{"formula": "NaAc3GeTe3", "sg": "Pm-3m", "case": "(210) surface", "xc": "r²SCAN+rVV10", "specific surface energy [J/m^2]": 0.75}
{"formula": "CsRbZn2MnTe4", "sg": "Ima2", "case": "(100) surface", "xc": "r²SCAN+rVV10", "specific surface energy [J/m^2]": 0.31}